Simulation summary

CuGaOSe (P3m1), at 7.5 GPa; HSE03; computed minimum direct band gap: 0.705 eV
Pd5In (No. 65), +1.2% shear strain between [010] and [100]; r2SCAN; DOS within ~0.2 eV of E_F: 0.844 states/eV per atom; ΔE vs. the undeformed cell: 0.566 meV atom⁻¹; stress in shear: 0.960 GPa
IrPt5 (No. 12), at 4 GPa; HSE12; DOS within ~0.2 eV of E_F: 0.820 states/eV per atom
LiIrGe2O6 (No. 146); r2SCAN; compression modulus: 184 GPa
Ba3Ga2O6 (I4/mmm), at 20 GPa; r2SCAN; orientationally averaged effective hole mass (harmonic average): 1.186 m_0
V2MnRu3 (No. 123); PET-OMat-S (machine-learned potential) (remark: not the ground state); mean atomic volume: 13.7 Å^3/atom
AuCu3-type USn3; PBEsol (remark: not the ground state; doubtful); spin polarisation in the vicinity of the Fermi level: 47.99 %; largest on-site spin moment: 1.240 μB
Cd2Sn4Se5Te (No. 156); PBEsol; mean atomic volume: 25.8 Å^3/atom